With rMS-RPBEl, we obtain for orthorhombic Ti6NbAl5 [Cmmm] (+1.6% (010) biaxial strain) a density of states within about 0.4 eV of the Fermi level of 0.829 states/eV per atom.
Calculations on monoclinic MnNi10 [C2/m] (under uniaxial strain of +3.6% in the [010] direction) with vdW-DF2 yield a density of states within about 0.4 eV of the Fermi level of 1.474 states/eV per atom, a spin polarisation near the Fermi level of -31.25 % and a largest spin moment on one atom of 2.956 μB.
With TM, we obtain for Ni3In [Pm-3m] (spins alternating (111) planes) (remark: doubtful: the run may have ended in a false, metastable or unconverged electronic or spin state) a density of states within about 0.4 eV of the Fermi level of 1.206 states/eV per atom.
With DFT (LDA), we obtain for hexagonal Hf4AlC3 [P6_3/mmc] (fixed Hf4InC3 cell) a density of states within about 0.4 eV of the Fermi level of 0.234 states/eV per atom.